RPBE on rescaled r2SCAN geometries gives an extra Ar atom in amorphous WN (mean over cells, most stable site half filled in equilibrium with ideal Ar gas) (remark: not checked against measurements; a most stable site has a host atom moved to another place, and a lower one may have been missed; a learned potential made the glass) a log10 gas pressure (bar, 25 °C) of 77.0, a log10 gas pressure (bar, 100 °C) of 62.9 and a log10 gas pressure (bar, 400 °C) of 37.8. PBEsol on rescaled r2SCAN geometries predicts that an additional F atom in a-Ta50Si20N30 (mean across supercells, equilibrium occupancy θ = 0.5 at the most stable site, ideal F2 gas) (remark: not checked against measurements; a most stable site has a host atom moved to another place, and a lower one may have been missed; the glass itself settled at a site, which makes this unsure; a learned potential made the glass) has a log10 gas pressure (bar, 25 °C) of -98.2, a log10 gas pressure (bar, 100 °C) of -76.7 and a log10 gas pressure (bar, 400 °C) of -38.9.